Computed values

We ran DFT-PBE on D022 VAl3 (space group I4/mmm) and found that its mean atomic volume is 15 A^3/atom.

When Cd3SnTe4 (space group No. 123) is calculated with PET-OMAD-S (machine-learned potential), the mean atomic volume is 28 A^3/atom.

Experimentally, ZnSe (F-43m) has a hole mass of 0.6 m_e (zincblende). When ZnSe is calculated with DFT-PBE, the direction-averaged hole mass mh (harmonic mean) is 0.217 m0.

When zinc-blende SiGe (space group F-43m) (at 1 GPa) is calculated with DFT (LDA), the direction-averaged hole mass mh (harmonic mean) is 0.167 m0.